Formula & Case & Functional & Remark & Result \\
\hline
layered hexagonal (held flat) Zn0.67Mg0.33O with Sr on 4.17% of the cation sites & stress-free, one quasi-random Zn30Mg16Sr2O48 cell & HSE06 on r2SCAN+rVV10 geometries & this method missed its lab check & calculated band gap (counting any defect levels) 3.18 eV \\
Si2H6 adsorbed on Si-terminated CoSi2(111) precovered with 0.7 iPr-dad per nm² & 1.49 nm² cell, iPr-dad: 1,4-diisopropyl-1,4-diazabutadiene & optB88-vdW//rev-vdW-DF2 & the same calculation in rev-vdW-DF2 missed its lab check on clean surfaces; the clean surface's cell may differ in width & change in adsorption energy from the clean surface (positive if weaker) -0.15 eV \\
AlN(10-10) fully covered with Al–NH$_{2}$ and N–H groups (one adsorbate per top-layer Al or N) & band of the bend of NH bonded to three Al (the highest in wavenumber of 4 such; one mode per cell) at the reacting site before the step N-H* + N-Hf(NH2)3* → (N)2Hf(NH2)2* + NH3 (earlier: HfCl4 binds at N-H and loses Cl as HCl, then NH3 replaces the grafted group's Cl with NH2, releasing HCl (three times)), 0.9 nm² surface cell & PBEsol & not checked against measurements; another conformer than in r2SCAN+rVV10 & infrared intensity (per cell, field normal to the surface) 0.1 km/mol \\
clean GaSb(110) & neutral Si atom on Sb's site, 1.58 nm² cell & r2SCAN+rVV10 & - & Bader charge of the Si atom (in the top atomic layer) -0.22 e; Bader charge of the Si atom (in the second atomic layer) -0.17 e; Bader charge of the Si atom (in the third atomic layer) -0.16 e; Bader charge of the Si atom (in the fourth atomic layer) -0.15 e; Bader charge of the Si atom (in the sixth atomic layer) -0.15 e \\